First-principles data

Formula & Space group & Theory & Remark & ΔE$_{mix}$ vs. Pm$\bar{3}$m PdIn and Pm$\bar{3}$m LaIn [meV/atom] \\
\hline
cubic LaPdIn$_2$ & Fm$\bar{3}$m & PET-OMAD-S (machine-learned potential) & doubtful: the cell and its end members may not have kept one structure & 37.91 \\